Calculated properties

According to PBEsol on HSE06 geometries, the complex formed by a P monovacancy and substitutional Zn on the Ga site in zinc-blende gallium monophosphide (charge +1, spin 1/2, about C3v symmetry, nucleus: Ga with 4 P at 2.36 to 2.39 Å, 3.7 Å from the atom with the most spin, mean of 3 alike) (remark: this charge is never the stable one) has a net spin on the atom (in its Voronoi cell) of 0.008 electrons. According to DD-PBE0 on HSE06 geometries, the complex formed by a substitutional In dopant and a substitutional Au dopant in c-elemental silicon (charge +1, spin 1/2, about Cs symmetry, nucleus: Si with 4 Si at 2.33 to 2.36 Å, 6.19 Å from the atom with the most spin, mean of 2 alike) has a net spin on the atom (in its Voronoi cell) of 0.025 electrons. According to PBEsol on HSE06 geometries, substitutional Nb on the Si site in 4H-carborundum (4H polytype, charge -1, spin 1, on the quasi-cubic site of Si, about C3v symmetry, nucleus: Si with 4 C at 1.83 to 1.90 Å, 3.13 Å from the atom with the most spin, mean of 6 alike) has a net spin on the atom (in its Voronoi cell) of 0.021 electrons. According to PBEsol on HSE06 geometries, Sr on Hf's site next to Y on Hf's site in HfO2 (Pca21) (charge 0, spin 1/2, about C1 symmetry, nucleus: Hf with 7 O at 2.06 to 2.27 Å, 2.1 Å from the atom with the most spin) (remark: a lower, rearranged state exists; the electron may be partly the host's own) has a net spin on the atom (in its Voronoi cell) of -0.010 electrons. At the r2SCAN on HSE06 geometries level, Co on Hf's site in HfZrO4 (Pc) (polar orthorhombic phase, Hf and Zr in alternate (001) planes, charge -2, spin 3/2, about C1 symmetry, nucleus: Zr with 7 O at 1.98 to 2.29 Å, 3.6 Å from the atom with the most spin) shows a net spin on the atom (in its Voronoi cell) of 0.005 electrons. At the HSE06 level, the complex formed by substitutional Li on the Al site and substitutional Ge on the Al site in w-aluminium nitride (charge +1, spin 1, about C1 symmetry, nucleus: Al with 4 N at 1.86 to 1.89 Å, 1.89 Å from the atom with the most spin) (remark: the ground state is unsure) shows a net spin on the atom (in its Voronoi cell) of -0.002 electrons, a net s spin on the atom (in its PAW sphere) of -0.003 electrons, a net p spin on the atom (in its PAW sphere) of -0.005 electrons and a net d spin on the atom (in its PAW sphere) of 0.004 electrons. According to HSE06, the complex formed by substitutional N on the O site and substitutional B on the Si site in hafnon (hafnium(IV) silicate) (charge +3, spin 1/2, about C1 symmetry, nucleus: Hf with 8 O at 2.06 to 2.59 Å, 3.37 Å from the atom with the most spin) has a net spin on the atom (in its Voronoi cell) of 0.012 electrons, a net p spin on the atom (in its PAW sphere) of 0.001 electrons and a net d spin on the atom (in its PAW sphere) of 0.008 electrons. At the r2SCAN on HSE06 geometries level, the complex formed by a H interstitial and a vacancy in alpha-germanium (at the measured lattice, charge -2, spin 1/2, about Cs symmetry, nucleus: Ge with 4 Ge at 2.45 to 2.49 Å, 4.31 Å from the atom with the most spin, mean of 2 alike) (remark: probably depends on the cell's size; sensitive to the k-mesh) shows a net spin on the atom (in its Voronoi cell) of 0.035 electrons. At the HSE06 level, Hg on Si's site in zinc-blende SiGe (F-43m) (an ordered alloy, charge 0, spin 1, about C3v symmetry, nucleus: Si with 4 Ge at 2.39 to 2.41 Å, 2.39 Å from the atom with the most spin, mean of 6 alike) (remark: the ground state is unsure) shows a net spin on the atom (in its Voronoi cell) of 0.037 electrons, a net p spin on the atom (in its PAW sphere) of 0.011 electrons and a net d spin on the atom (in its PAW sphere) of 0.003 electrons. At the HSE06 level, Ge on P's site in zinc-blende InP (F-43m) (charge 0, spin 1/2, about C1 symmetry, nucleus: In with 3 P at 2.56 to 2.57 Å and 1 Ge at 2.57 Å, 2.57 Å from the atom with the most spin) (remark: sensitive to the k-mesh) shows a net spin on the atom (in its Voronoi cell) of -0.002 electrons, a net s spin on the atom (in its PAW sphere) of -0.004 electrons, a net p spin on the atom (in its PAW sphere) of -0.007 electrons and a net d spin on the atom (in its PAW sphere) of 0.007 electrons. At the PBEsol on HSE06 geometries level, the complex formed by substitutional Ti on the Si site and substitutional P on the Si site in β-trisilicon tetranitride (charge -2, spin 1/2, about C1 symmetry, nucleus: Si with 4 N at 1.69 to 1.76 Å, 3.02 Å from the atom with the most spin) shows a net spin on the atom (in its Voronoi cell) of 0.035 electrons. At the PBEsol on HSE06 geometries level, the complex formed by an As monovacancy and substitutional Si on the As site in ZB gallium monoarsenide (charge -1, spin 1/2, about C1 symmetry, nucleus: Si with 4 Ga at 2.35 to 2.41 Å, part of the defect, 4.6 Å from the atom with the most spin) (remark: this charge is never the stable one) shows a net spin on the atom (in its Voronoi cell) of 0.002 electrons.